Calculated properties

When ZnGe₂F₆ (P3̄) is calculated with r2SCAN meta-GGA, the magnetic moment is 0.0 μB per atom.